Calculations on Cs2LaRuO6 (Fm-3m) with MACE-MPA-0 (machine-learned potential) yield a bulk modulus B of 90 GPa.
With PET-MAD-S 1.6 (machine-learned potential), we obtain for In$_{4}$CdP$_{4}$Se (R3m) a bulk modulus B of 61 GPa.